Crystal & System & Functional & Remark & Harmonic vibrational frequency [cm-1] \\
\hline
HfO₂(1̄11) (monoclinic, hydroxylated, terminal OH 2.3/nm², bridging OH 2.3/nm²) & gain peak (mostly the Si-H stretch of SiH bonded to Hf and two O) in the infrared difference spectrum (after less before, reacting groups only, field normal to the surface, 20 cm-1 line width) of the step O-H* + SiH3(NSi2H6) → O-SiH3* + disilazane, A_cell = 1.3 nm² & r²SCAN+rVV10 & such values missed their lab check in r2SCAN+rVV10; the product may have lower forms & 2196 \\